When As<sub>i</sub> in 3C-silicon carbide (F-43m, No. 216) (charge state +5, free-carrier scattering neglected) is calculated with HSE06 (partly with r²SCAN force constants) + T-matrix and Boltzmann transport (remark: the same calculation in r2SCAN missed its lab check on dopants that give free carriers; the defect's scattering is probably a little low; may not be converged in the phonon mesh), the defect concentration for a 10% reduction in lattice thermal conductivity at room temperature is 2.5e+18 per cm³ and the defect concentration for a 50% reduction in lattice thermal conductivity at room temperature is 4e+19 per cm³.